Within harmonic transition-state theory on optB88-vdW//rev-vdW-DF2, the reaction MoH2Cp2* → MoH2(cyclo[CCHCHCHCH])(Cp)* + H* on Mo(110) precovered with 10.3 CO per nm² (surface cell area 1.75 nm²) (remark: the same calculation in rev-vdW-DF2 missed its lab check on clean surfaces' barriers; the barrier may be far too high, as the path may not begin at the reactant's lowest pose; any barrier to entering the layer is left out; may be too fast, as any rise to the separated fragments isn't counted) is found to have a log10 of the reactive uptake coefficient at 300 °C, excluding site blocking by the layer of 0.0. Within harmonic transition-state theory on rev-vdW-DF2, the surface reaction CH3OH_ads → CH3_ads + OH_ads on Ir(211) with a F precoverage of 12.8 × 10¹⁴ atoms/cm² (surface cell area 1.09 nm²) (remark: this method missed its lab check on clean surfaces' barriers; the barrier may be far too high, as the path may not begin at the reactant's lowest pose; any barrier to entering the layer is left out) is found to have a log10 of the reactive uptake coefficient at 300 °C, excluding site blocking by the layer of -5.8. the cleavage reaction N2H4(a) → 2 NH2(a) on the CO-covered Ru(0001) facet (9.8 CO per square nanometre) (surface cell area 1.02 nm²) was studied in harmonic transition-state theory on optB88-vdW//rev-vdW-DF2 (remark: the same calculation in rev-vdW-DF2 missed its lab check on clean surfaces' barriers; any barrier to entering the layer is left out), where its log10 of the reactive uptake coefficient at 300 °C, excluding site blocking by the layer equals 0.0.